formula	space group	case	functional	remark	result
MgSnP2	I-42d	carriers: holes	PBEsol, with HSE06's band energies	-	μ$_{p}$ along the axis of maximum hole mobility, from full matrix elements 170 cm2/V·s; basal-plane hole mobility (tetragonal, trigonal or hexagonal crystal) 130 cm2/V·s; c-axis hole mobility (tetragonal, trigonal or hexagonal crystal) 170 cm2/V·s; hole weighted mobility μ$_{w}$ (mobility × DOS mass^(3/2)) 75 cm2/V·s; hole transport relaxation time τ$_{h}$ 52 fs; magnitude of the Seebeck coefficient at a hole concentration of 10¹⁸ cm⁻³ in that model 420 μV K⁻¹
ordered BeGeAs$_{1.5}$P$_{0.5}$	C2	-	PBEsol, with HSE06's band energies	-	μ$_{p}$ along the axis of maximum hole mobility, from full matrix elements 1300 cm2/V·s; magnitude of the Seebeck coefficient at a hole concentration of 10¹⁸ cm⁻³ in that model 330 μV K⁻¹; hole density-of-states effective mass (HSE06 bands) 0.37 mₑ; weighted electron mobility μ(m*$_{DOS}$/m$_{e}$)^(3/2) 170 cm2/V·s; hole weighted mobility μ$_{w}$ (mobility × DOS mass^(3/2)) 190 cm2/V·s; ambipolar mobility 605 cm2/V·s
ilmenite cadmium metastannate	-	carriers: holes	PBEsol, with HSE06's band energies	-	μ$_{p}$ along the axis of maximum hole mobility, from full matrix elements 3 cm2/V·s; basal-plane hole mobility (tetragonal, trigonal or hexagonal crystal) 1 cm2/V·s; c-axis hole mobility (tetragonal, trigonal or hexagonal crystal) 3 cm2/V·s; hole weighted mobility μ$_{w}$ (mobility × DOS mass^(3/2)) 130 cm2/V·s; hole transport relaxation time τ$_{h}$ 3 fs; magnitude of the Seebeck coefficient at a hole concentration of 10¹⁸ cm⁻³ in that model 800 μV K⁻¹
Sr$_{2}$GeSe$_{2}$S$_{2}$	Ama2	-	PBEsol, with HSE06's band energies	not converged	μ$_{p}$ along the axis of maximum hole mobility, from full matrix elements 13 cm2/V·s
Al$_{5}$As$_{3}$Se$_{3}$	Cm	carriers: both	PBEsol, with HSE06's band energies	not converged	μ$_{p}$ along the axis of maximum hole mobility, from full matrix elements 23 cm2/V·s
MgCd3Se4	I-42m	carriers: holes	PBEsol, with HSE06's band energies	-	μ$_{p}$ along the axis of maximum hole mobility, from full matrix elements 37 cm2/V·s; basal-plane hole mobility (tetragonal, trigonal or hexagonal crystal) 37 cm2/V·s; c-axis hole mobility (tetragonal, trigonal or hexagonal crystal) 36 cm2/V·s; hole weighted mobility μ$_{w}$ (mobility × DOS mass^(3/2)) 47 cm2/V·s; hole transport relaxation time τ$_{h}$ 19 fs; magnitude of the Seebeck coefficient at a hole concentration of 10¹⁸ cm⁻³ in that model 500 μV K⁻¹
Cd3ZnS4	P-43m	carriers: holes	PBEsol, with HSE06's band energies	-	μ$_{p}$ along the axis of maximum hole mobility, from full matrix elements 30 cm2/V·s; hole weighted mobility μ$_{w}$ (mobility × DOS mass^(3/2)) 69 cm2/V·s; hole transport relaxation time τ$_{h}$ 18 fs; magnitude of the Seebeck coefficient at a hole concentration of 10¹⁸ cm⁻³ in that model 540 μV K⁻¹; percentage of hole resistivity due to acoustic phonon scattering (rounded to the nearest 5%) 10 %; hole density-of-states effective mass (HSE06 bands) 1.74 mₑ